First-principles data

diamond-cubic Ge (Fd-3m), C on Ge's site next to interstitial F, at the measured lattice, charge +1, Cs symmetry, atom: the defect's C, with 4 Ge as neighbours | r2SCAN | highest local vibrational mode (LVM) frequency with only this atom allowed to move 566 1/cm | ν̃_E (intermediate-stiffness axis, all other atoms fixed) 522 1/cm | single-atom vibrational frequency in the softest direction with all other atoms frozen 476 1/cm
wurtzite GaN (P6_3mc, no. 186), Al_Ga–N_i, charge +3, C3v symmetry, atom: the defect's N, with 1 N and 1 Al as neighbours | r2SCAN | highest local vibrational mode (LVM) frequency with only this atom allowed to move 1553 1/cm | ν̃_E (intermediate-stiffness axis, all other atoms fixed) 343 1/cm | single-atom vibrational frequency in the softest direction with all other atoms frozen 341 1/cm
wurtzite AlN (P6_3mc, no. 186), B_Al–Vac_Al, charge -1, C1 symmetry, atom: the defect's B, with 4 N as neighbours | RPBE at r²SCAN's lattice | highest local vibrational mode (LVM) frequency with only this atom allowed to move 682 1/cm
m-ZrO2, N_O–Si_Zr, charge -1, at a 4-fold site of O, C1 symmetry, atom: the defect's N, with 1 Si, 3 Zr and 4 O as neighbours | r2SCAN | highest local vibrational mode (LVM) frequency with only this atom allowed to move 705 1/cm | ν̃_E (intermediate-stiffness axis, all other atoms fixed) 503 1/cm | single-atom vibrational frequency in the softest direction with all other atoms frozen 485 1/cm
4H-SiC, Mg_Si–F_i, 4H polytype, charge 0, Cs symmetry, atom: the defect's F, with 1 C and 1 Mg as neighbours | r2SCAN | highest local vibrational mode (LVM) frequency with only this atom allowed to move 767 1/cm | ν̃_E (intermediate-stiffness axis, all other atoms fixed) 274 1/cm | single-atom vibrational frequency in the softest direction with all other atoms frozen 147 1/cm
C-type Y2O3, N_O–Si_Y, charge 0, C1 symmetry, atom: the defect's N, with 1 Si, 3 Y and 4 O as neighbours | r2SCAN | highest local vibrational mode (LVM) frequency with only this atom allowed to move 692 1/cm | ν̃_E (intermediate-stiffness axis, all other atoms fixed) 402 1/cm | single-atom vibrational frequency in the softest direction with all other atoms frozen 394 1/cm
zincite (ZnO), Ag_Zn–Na_Zn, charge 0, Cs symmetry, atom: the defect's Na, with 4 O as neighbours | RPBE at r²SCAN's lattice | highest local vibrational mode (LVM) frequency with only this atom allowed to move 301 1/cm
zinc-blende BN, Mg_B–H_i, charge -2, Cs symmetry, atom: the defect's H, with 1 B and 1 Mg as neighbours | r2SCAN | highest local vibrational mode (LVM) frequency with only this atom allowed to move 2778 1/cm | ν̃_E (intermediate-stiffness axis, all other atoms fixed) 2107 1/cm | single-atom vibrational frequency in the softest direction with all other atoms frozen 1711 1/cm